First-principles data

Formula, Space group, System, Method, E_surf [J/m²]
ilmenite-type NaMgCl₃, -, (0001) surface plane, r2SCAN+rVV10, 0.29
Ba₃Ir₄Sb₄ (barium iridium antimonide), I4̄3m, (411) surface plane, r2SCAN+rVV10, 0.80
Y-Hf-W-Re compound YHf₂W₃Re₃, P3̄m1, (0001) surface plane, r2SCAN, 2.34
BaCuAu, P63/mmc, (10-12) surface, r2SCAN+rVV10, 0.73
Ba(OH)2, Pnma, (201) surface, r2SCAN+rVV10, 0.39
Hf₄CS, R3m, (0001) surface plane, r2SCAN, 1.63
tetragonal ZrOS, -, (001) surface plane, r2SCAN+D4, 0.61
β-BaZn₂As₂, -, (103) surface plane, r2SCAN+rVV10, 0.61
OsPtSi (osmium platinum silicide), Pnma, (102) surface plane, r2SCAN, 2.22
Ru2TiSi, Fm-3m, (311) surface, r2SCAN, 3.14
ThSi₂N₂, P3̄m1, (101̄0) surface plane, r2SCAN, 1.29
La-Sc-Ga compound LaScGa, I4/mmm, (001) surface plane, PBE, 0.55